* 3C-carborundum (F-43m), substitutional hafnium on the carbon site (Hf_C), uncharged defect, hafnium relaxed away from the ideal site, effectively an interstitial with an adjacent vacancy: r2SCAN + T-matrix (remark: not checked against measurements) resonance frequency for phonon scattering 3.0 THz